First-principles data

Calculations on the reaction Zn-O + HF → Zn-F + H-O of one molecule with one Zn-O bond in amorphous Zn2SiO4 (at one 1.95 Å bond picked as typical, with the attacked Zn bonded to 4 O, and the leaving O to 1 Si and 2 Zn at angles of 109° and 135° to the bond, before the molecule comes) with r2SCAN+rVV10 (remark: a learned potential made the glass) yield a partial charge of the attacked zinc from Bader analysis of 1.37 e and a leaving O Bader charge of -1.47 e.
With r2SCAN+rVV10, we obtain for the reaction Zn-O + HF → Zn-F + H-O of one molecule with one Zn-O bond in amorphous ZnSnO3 (at one 2.09 Å bond picked as typical, with the attacked Zn bonded to 5 O, and the leaving O to 2 Sn and 1 Zn at angles of 97° and 122° to the bond, before the molecule comes) (remark: a learned potential made the glass) a partial charge of the attacked zinc from Bader analysis of 1.33 e and a leaving O Bader charge of -1.27 e.
Calculations on the reaction Zn-O + H2 → Zn-H + H-O of one molecule with one Zn-O bond in InGaZnO4 (amorphous) (one representative 2.05 Å bond, the attacked zinc having 5 O neighbours and the leaving O having 2 In and 2 Zn neighbours at 94°, 101° and 118° from the bond, at the transition state) with r2SCAN+rVV10 (remark: a learned potential made the glass; reducing the cations instead may be far more favourable) yield a partial charge of the attacked zinc from Bader analysis of 1.27 e, a leaving O Bader charge of -1.21 e, a Bader charge of the molecule's attacking hydrogen of -0.20 e and a transferred-H Bader charge of 0.20 e.